First-principles data

| crystal | symmetry | theory | average volume per atom [A^3/atom] |
|---|---|---|---|
| orthorhombic WNiRu | Pnma, no. 62 | r²SCAN | 13.3 |